DFT results

Compound & System & Theory & Remark & E$_B$(Mo 3d5/2) (E$_F$ = 0, calibrated to one experimental line) [eV] & Mo 3d5/2 BE shift from the substrate signal [eV] \\
\hline
clean Mo(110) & surface Mo atom (bonded to H and 10 Mo, and to 2 C of the adsorbate; 0.1 Å above the adsorbate-free surface's top heavy atom) beside reacted EtI (split into C2H5 (on Mo) and I (on Mo)), adsorbate coverage of 0.89 per nm² & PBEsol ΔSCF on r²SCAN+rVV10 geometries & its lab check passed, but had no case like this; other products may be lower & 227.86 & -0.04 \\